DFT results

- In<sub>4</sub>AlP<sub>3</sub>As<sub>2</sub> in Imm2: DFT-HSE06 calculated energy band gap 1.4 eV
- Y6FeIn2 in P-62m, neutral Y vacancy (14-fold site), 27-atom cell, from the pure elements: DFT-PBEsol energy of formation 2.0 eV
- Rb<sub>2</sub>FeI<sub>4</sub> in P2<sub>1</sub>: r2SCAN+rVV10 largest local spin magnetic moment μ<sub>spin</sub> 3.512 μB
- Hf<sub>3</sub>Te in I-4, (110)-oriented surface, 7.9 Å film: DFT-HSE06 (remark: doubtful: it includes the strain energy of another functional's geometry) surface energy γ 1.2 J m⁻²
- CsAuTe<sub>2</sub>Se in C2/c: EV93 harmonic mean of the directional hole effective masses 0.973 m_0
- PdNi4 in I4/m, (110) surface, 8.0 Å film: DFT-r2SCAN surface energy γ 2.5 J m⁻²
- CaMgAsO4F in C2/c, P substituting for As, 1 in 4: DFT-r2SCAN calculated largest energy gap near the Fermi level 5.279 eV, calculated occupied-unoccupied gap 5.279 eV
- Mo<sub>3</sub>RuCo<sub>2</sub>Si<sub>3</sub> in P3m1, Ni on the Si site (NiSi) (next to 3 Co, 3 Mo, 1 Ru and 3 Si), 1 in 12: DFT-PBEsol substitution energy 2.0 eV
- Ba2TlPCl2 in P-6m2, (11-20) surface, 8.9 Å film: DFT-r2SCAN surface energy γ 0.4 J m⁻²
- Sc4SnBiN2 in P-6m2, C substituting for N, 1 in 8: DFT-r2SCAN substitution energy 1.9 eV
- IrRh<sub>2</sub>CoAl<sub>4</sub> in R-3m, (11-20)-oriented surface, 6.2 Å film: DFT-PBEsol (remark: doubtful) mean density of states in a window of roughly ±0.2 eV centred on E<sub>F</sub> 0.615 states/eV per atom, spin polarisation near the Fermi level -13.66 %
- Mg<sub>2</sub>Ge<sub>2</sub>PAs<sub>3</sub> in C2, Sn on the Ge site (SnGe), 1 in 8: DFT-HSE06 (remark: doubtful: it includes the strain energy of another functional's geometry) substitution energy -0.1 eV
- La<sub>2</sub>BiS in R-3m, Sr on the La site (SrLa), 1 in 14: DFT-r2SCAN mean density of states in a window of roughly ±0.4 eV centred on E<sub>F</sub> 0.431 states/eV per atom
- InGa<sub>2</sub>AlAs<sub>4</sub> in Pmm2, Cd on the In site (CdIn), 1 in 4: DFT-PBEsol (remark: doubtful) cell spin magnetic moment 0.287 μB, largest local spin magnetic moment μ<sub>spin</sub> 0.036 μB
- Mg<sub>7</sub>NiO<sub>8</sub> in P4/mmm: DFT-PBEsol (remark: doubtful: the moment doesn't fit the electron count, so bands are partly filled on this k-mesh) mean density of states in a window of roughly ±0.4 eV centred on E<sub>F</sub> 0.107 states/eV per atom, spin polarisation near the Fermi level -2.23 %, largest local spin magnetic moment μ<sub>spin</sub> 0.984 μB
- keithconnite (Pd<sub>20</sub>Te<sub>7</sub>), S on the Te site (STe) (12-fold site), 1 in 14: SCAN+rVV10 (remark: doubtful: it includes the strain energy of another functional's geometry) substitution energy 1.3 eV
- Ta<sub>2</sub>Nb<sub>4</sub>As<sub>3</sub>P<sub>3</sub> in P1, Zr on the Nb site (ZrNb) (site 3 of 4), 1 in 16: DFT-PBEsol (remark: doubtful: it relaxed to a cell whose proportions differ from the given one's by over 8%) substitution energy -0.4 eV
- Ca<sub>2</sub>Zn<sub>2</sub>Bi<sub>3</sub> in P-1: DFT-r2SCAN lattice parameter along the a axis 4.616 angstrom, unit cell dimension b 8.777 angstrom, c-axis lattice parameter 10.42 angstrom
- Hf<sub>2</sub>V<sub>3</sub>Co in R-3m, neutral N interstitial (N<sub>i</sub>), 24-atom cell: DFT-HSE06 mean density of states in a window of roughly ±0.4 eV centred on E<sub>F</sub> 0.583 states/eV per atom
- Cd2Zn2S3Se in R3m, (11-20) surface, 10.0 Å film: r2SCAN+D4 surface energy γ 0.5 J m⁻²
- Y<sub>2</sub>RuAgC in P4/mmm, N on the C site (NC), 1 in 6: r2SCAN+SOC mean density of states in a window of roughly ±0.4 eV centred on E<sub>F</sub> 0.410 states/eV per atom
- Ti<sub>3</sub>Cu<sub>3</sub>O in Fd-3m, Cl on the O site (ClO), 1 in 4: vdW-DF-cx mean density of states in a window of roughly ±0.4 eV centred on E<sub>F</sub> 0.915 states/eV per atom
- ZrSnTe4 in Imma, (110) surface, 14.0 Å film: r2SCAN+SOC (remark: doubtful: so small a gap may close between the k-points) calculated energy band gap 0.0 eV
- GaAl<sub>4</sub>As<sub>4</sub>Sb in I-4m2, (100)-oriented surface, 8.2 Å film: r2SCAN+rVV10 calculated minimum direct band gap 1.482 eV